Mg2SiSe4 (Pnma), (100) surface, ending in Mg over 2 Se by r2SCAN meta-GGA => calculated surface bandgap E_g 2.24 eV
GdScS₃ (Pnma, #62), (001) surface, outermost layer 2 S, subsurface S by r2SCAN meta-GGA => calculated surface bandgap E_g 2.09 eV